Computed values

When SrPb4S5 (Immm) is calculated with DFT-r2SCAN (remark: doubtful), the mean electron mass is 0.44 m_e. We ran HISS on a (10-11) film of SiO2 (about 14 Å thick, with Se for the outermost O) and found that its ionization energy is 7.18 eV. When the (110) surface plane of NbRh (Pmma) (5.1 Å thick) is calculated with DFT-HSE06, the theoretical band gap is 0.00 eV. Experimentally, bulk NbRh (phase not stated) has a band gap of 0 eV (a metal, no gap). When N-site O (ON) (next to 6 Hf) in ordered Hf0.5Zr0.25Ti0.25N (P3m1) (1 out of 16) is calculated with DFT-r2SCAN, the substitution energy is -1.59 eV. We ran SCAN+rVV10 on Mn3SiGe (R-3m) and found that its net moment is 1.58 μB/atom. When the (010) surface of Rb2LiAs (Cmcm) (20.5 Å film) is calculated with DFT-PBEsol (remark: doubtful), the work function is 2.69 eV. When the (11-20) surface plane of Hf2NiCu3Ga2 (P3m1) (10.3 Å thick) is calculated with DFT-r2SCAN, the surface energy is 2.00 J/m2. We ran rev-vdW-DF2 on a neutral Nb vacancy in Ta2NbSb (P42/mmc) (32-atom cell, from the pure elements) (remark: doubtful: it includes the strain energy of another functional's geometry) and found that its defect formation energy is 2.50 eV. We ran HSE06+D3(BJ) on a sheet of Pd2GeO6 (C2/m) (2 ML) and found that its electron affinity is 6.22 eV. We ran vdW-DF-C09 on the (0001) surface plane of Rh4NiSi2 (R-3m) (13.1 Å thick) and found that its net moment is 0.11 μB/atom. We ran DFT-HSE06 on Ag-site Zn (ZnAg) in HfZrAg (P4/nmm) (1 out of 8) and found that its density of states within about 0.4 eV of the Fermi level is 0.741 states/eV per atom. We ran DFT-PBEsol on the (110) surface plane of MgAgBi (F-43m) (11.7 Å thick) and found that its surface energy is 0.62 J/m2. We ran rev-vdW-DF2 on Ti-site Sn (SnTi) in TiBrI2 (Amm2) (1 out of 8) and found that its density of states within about 0.4 eV of the Fermi level is 0.754 states/eV per atom. When Sc2PdPt8Bi (Cm) (small pair separation) is calculated with DFT-HSE06 (remark: doubtful: it includes the strain energy of another functional's geometry), the interaction energy of the pair (negative for attraction) is -0.295 eV. We ran DFT-HSE06 on CuZrP2 (P4/nmm) and found that its density of states within about 0.2 eV of the Fermi level is 0.277 states/eV per atom. We ran r²SCAN+rVV10 on Cu2BiO4 (C2/c) and found that its density of states within about 0.4 eV of the Fermi level is 0.300 states/eV per atom, its spin polarisation near the Fermi level is 62.28 % and its largest spin moment on one atom is 0.330 μB.